## In3Ga5Se6S2 (Pm), neutral In-on-Ga antisite (site 2 of 5), 32-atom simulation cell
HSE06+D3(BJ) results
theoretical largest energy gap near the Fermi level: 1.582 eV
theoretical HOMO-LUMO gap: 1.582 eV